| Formula | Space group | Case | lab value | Functional | Remark | Result |
|---|---|---|---|---|---|---|
| Ba4CdO5 | I4/mmm | - | - | GGA-PBE | doubtful | m_h* (harmonic average over directions) 1.264 m_0 |
| B4 MgO | - | +1.5% [11-20]/[1-100] shear strain | unstrained MgO (cubic, Fm-3m): band gap 7.5 eV | GW (G0W0 from PBEsol) | - | calculated VBM–CBM gap 5.69 eV |
| Au2AgSn | P-6m2 | - | - | MS2 | - | electronic DOS in a window of about ±0.2 eV centered on the Fermi energy 0.497 states/eV per atom; ⟨v_F⟩ 8.147 10⁵ m/s |
| Hg3SnS2Te2 | P4/mmm | - | - | PET-OMat-S (machine-learned potential) | - | C44 14.05 GPa; polycrystalline Poisson's ratio ν (Hill average) 0.354; longitudinal sound velocity v_l (polycrystalline) 2.901 km/s; polycrystalline transverse sound velocity 1.379 km/s; θ_D from elastic constants 154.7 K |
| TiNb4CN4 | C2/m | +1% [100] uniaxial strain | - | r²SCAN | - | maximum first-shell bond length around nitrogen 2.261 Å; mean transverse normal strain -0.314 % |
| Fe2Ga | Cmmm | cell parameters taken from Fe2Sn | - | GGA-PBE | - | electronic DOS in a window of about ±0.4 eV centered on the Fermi energy 0.841 states/eV per atom; largest local spin magnetic moment μ_spin 2.416 μ_B |
| ordered Sn0.5Ge0.5 | P63mc | (11-20) plane strained biaxially by +2.4% | - | GGA-PBE | - | strain-induced change in total energy 10.35 meV atom⁻¹; mean biaxial stress (tension positive) 2.214 GPa |
| Re3S4Cl | P-1 | +3% biaxial strain in the (001) plane | - | DFT-LDA | - | calculated VBM–CBM gap 1.21 eV |
| hexagonal delafossite CuScO2 | - | - | - | GGA-PBEsol | - | electron effective mass m* 1.02 m_0 |
| CuGaW2O8 | C2/c | - | - | GGA-PBEsol | - | average volume per atom 10.7 A^3/atom |
| MgGeNP | P3m1 | -1% [11-20] uniaxial strain | - | HSE06@PBE | - | calculated direct band gap 2.670 eV |
| WTiO4 | P-421m | (001) plane strained biaxially by +3% | - | GGA-PBEsol | - | unit-cell parameter a 4.905 Å; unit-cell parameter c 5.572 Å; crystallographic density D_x 7.324 g/cc; mean nearest-neighbour distance 1.980 Å; d_min(O–first shell) 1.974 Å; maximum first-shell bond length around oxygen 2.101 Å |
| CoNiAl3 | R3m | -3% biaxial strain in the (0001) plane | - | GGA-PBEsol | - | electronic DOS in a window of about ±0.2 eV centered on the Fermi energy 0.869 states/eV per atom; spin polarization near the Fermi level -43.39 %; largest local spin magnetic moment μ_spin 1.142 μ_B; strain-induced change in total energy 13.01 meV atom⁻¹; mean biaxial stress (tension positive) -5.850 GPa |
| Cu4GaAsO8 | I-4m2 | - | - | DFT-LDA | - | electronic DOS in a window of about ±0.4 eV centered on the Fermi energy 0.547 states/eV per atom; largest local spin magnetic moment μ_spin 0.001 μ_B |
| RuNi3Ge3Si | Pm | (001) biaxial strain, ε_∥ = +2.4%, ε_⊥ = 0 | - | GGA-PBEsol | - | electronic DOS in a window of about ±0.2 eV centered on the Fermi energy 0.323 states/eV per atom; strain-induced change in total energy 17.40 meV atom⁻¹; mean biaxial stress (tension positive) 8.561 GPa |
| Eu3MnAg5 | R-3 | - | - | PBE+U | - | unit-cell parameter a 8.923 Å; unit-cell parameter c 19.91 Å |